| Crystal | Space group | Theory | Result |
|---|---|---|---|
| La4N5Zr | I4/m | DFT-r2SCAN | elastic constant C33 227.3 GPa; elastic constant C44 76.50 GPa; Poisson's ratio (Hill average) 0.270; longitudinal speed of sound in a polycrystal 5.897 km/s; transverse speed of sound in a polycrystal 3.309 km/s; elastic Debye temperature 426.5 K |
| Ti2SiPTe2 | P-4m2 | HSE06+D3(BJ) | elastic constant C33 78.35 GPa; elastic constant C44 44.65 GPa; Poisson's ratio (Hill average) 0.199 |